Calculated properties

WP₂ in C2/m, Bi_W center, sublattice concentration 1/12 / MS1 / density of states within about 0.4 eV of the Fermi level 0.338 states/eV per atom
Ti₃FeAl₃Si₂ in P-62m, substitutional vanadium impurity at the titanium site, 16.7% V-doped / MS0 / density of states within about 0.4 eV of the Fermi level 0.656 states/eV per atom
PtTa₂S₂Se₄, ultrathin sheet / SOGGA / density of states within about 0.4 eV of the Fermi level 0.175 states/eV per atom
WTi₂VC₄ in R-3m, neutral vanadium-on-tungsten antisite defect, periodic cell with 32 atoms / HSE06 hybrid DFT / density of states within about 0.4 eV of the Fermi level 0.306 states/eV per atom
TiIrCuAl in F-43m, Pt_Ir center, sublattice concentration 1/8 / vdW-DF3-opt1 / density of states within about 0.4 eV of the Fermi level 0.628 states/eV per atom
VCoGe in Pnma / HSE12s / density of states within about 0.4 eV of the Fermi level 0.305 states/eV per atom
V₂MoRu in P4/mmm, neutral vanadium-on-ruthenium antisite defect, periodic cell with 32 atoms / r2SCAN meta-GGA / density of states within about 0.4 eV of the Fermi level 0.576 states/eV per atom
Pd₆Au₂Ag in C2/m / HSE06 hybrid DFT / density of states within about 0.4 eV of the Fermi level 0.716 states/eV per atom